ordered Zn2Sn0.5Si0.5O4 (space group I-4)
functional: SevenNet-0 (machine-learned potential)
remark: doubtful: the cell and its end members may not have kept one structure
excess enthalpy over a mechanical mixture of I-42d Zn2SiO4 and I-42d Zn2SnO4: 29.82 meV per atom